First-principles data

Compound & System & Method & Remark & Result \\
\hline
thermal ALD of TiSi2 on Si-terminated C54-TiSi2(111) from Ti(N(CH3)2)2Cl2, then Si2Cl6, then H2 & doses: 10 Pa for 2 s then 100 Pa for 10 s then 100 Pa for 10 s, with 5 s purges & a mean-field microkinetic model on optB88-vdW//rev-vdW-DF2 (worse than guessing on published processes) & this model missed its lab check; growth from the precursor alone may be false; the model has no sink for the precursor's carbon, so any that stays limits growth; saturation is unsure, as dense layers rebuild the surface; no growth of TiSi2, with solid TiN favoured; that may be false, as this functional puts deposition too far uphill & net Si growth per cycle (100 °C) 0.00 atoms/nm²; net Ti growth per cycle (100 °C) 0.00 atoms/nm² \\
thermal ABC-type ALD of TaSi2 (A = TaBr5, B = SiH4, C = H2) on Si-terminated TaSi2(10-12) & doses: 10 Pa for 2 s then 100 Pa for 10 s then 100 Pa for 10 s, with 5 s purges & a mean-field microkinetic model on r2SCAN+rVV10//rev-vdW-DF2 (worse than guessing on published processes) & this model missed its lab check; some by-products' volatility is assumed; saturation is unsure, as dense layers rebuild the surface; no growth of TaSi2; that may be false, as this functional puts deposition too far uphill; not yet steady & net Si growth per cycle (100 °C) 0.00 atoms/nm²; net Ta growth per cycle (100 °C) 0.00 atoms/nm² \\
thermal ALD of WSi2 on Si-terminated tetragonal WSi2(112) from W(CH3)6, then SiH4, then H2 & doses: 10 Pa for 2 s then 100 Pa for 10 s then 100 Pa for 10 s, with 5 s purges & a mean-field microkinetic model on RPBE//rev-vdW-DF2 (worse than guessing on published processes) & this model missed its lab check; growth from the precursor alone may be false; the model has no sink for the precursor's carbon, so any that stays limits growth; saturation is unsure, as dense layers rebuild the surface; no growth of WSi2; that may be false, as this functional puts deposition too far uphill; not yet steady & net Si growth per cycle (400 °C) 0.011 atoms/nm²; net W growth per cycle (400 °C) 0.0053 atoms/nm² \\